DFT results

DFT (LDA) gives RbZn₂Al₂ (space group I4/mmm) a mean atomic volume of 21.8 A^3/atom.

DFT-PBEsol predicts that MgTiSc2 (space group Pmm2) (at 8 GPa) has a density of states within about 0.2 eV of the Fermi energy of 1.488 states/eV per atom.

RPBE+D3 predicts that AlB₃As₄ (space group P4̄3m) (biaxial ε∥ = -1.5%, (001) plane) has an electron effective mass of 0.25 m_e.

PW91 predicts that SnSi₂ (space group P3̄m1) has a formation energy from the elements of 0.20 eV/atom.